First-principles data

We ran r2SCAN on chromium germanide (Cr7Ge) (Pm-3) and found that its compression modulus is 258 GPa.
We ran HSE12s on intermetallic Zr4Ti2MoBi (Amm2) and found that its calculated VBM–CBM gap is 0.00 eV.
We ran PBEsol on intermetallic Au2SnBi (P-6m2) and found that its ΔHf is -0.12 eV/atom.
When Mg2Ni3Si (R-3m) (-3% uniaxial strain along [0001], other dimensions held) is calculated with r2SCAN, the electronic DOS in a window of about ±0.2 eV centered on the Fermi energy is 0.339 states/eV per atom, the strain energy per atom is 11.38 meV/atom and the uniaxial stress (tension positive) is -9.456 GPa.
We ran SevenNet-0+D3(BJ) (machine-learned potential) on AgBaO4Sb (P-42c) and found that its volume per atom is 23.5 A^3/atom.
We ran GFN1-xTB (tight binding) on niobium selenide (NbSe2) (P63/mmc) (-3% uniaxial strain along [1-100]) and found that its electronic DOS in a window of about ±0.4 eV centered on the Fermi energy is 0.986 states/eV per atom, its strain energy per atom is 2.858 meV/atom and its uniaxial stress (tension positive) is -1.865 GPa.
When intermetallic Ti3Co4 (I4/mmm) is calculated with PET-OMat-S (machine-learned potential), the stiffness matrix element C44 is 69.88 GPa, the ν (Hill average) is 0.308, the aggregate compressional wave velocity VP is 5.790 km/s, the transverse elastic wave velocity in the polycrystal is 3.050 km/s and the Debye temperature from elastic constants is 431.3 K.
When Au2CdS2Se2Si (C2) is calculated with r2SCAN, the CBM effective mass is 0.32 m₀.
We ran PET-OMAD-S (machine-learned potential) on intermetallic Ti5Mg3 (Cmmm) (remark: without LO-TO splitting) and found that its highest-frequency Γ mode without LO–TO splitting is 328 cm^-1.
When intermetallic AuSnBi (Fddd) is calculated with PET-OMat-S (machine-learned potential), the ΔHf is -0.03 eV/atom.
When Cd4SSe3 (Pmm2) (on the lattice of Hg4SSe3) is calculated with r²SCANh, the calculated VBM–CBM gap is 1.59 eV.
When Al2AsGa2N2P (Pm) is calculated with r2SCAN, the density is 4.360 g/cc and the mean nearest-neighbour distance is 2.070 Å.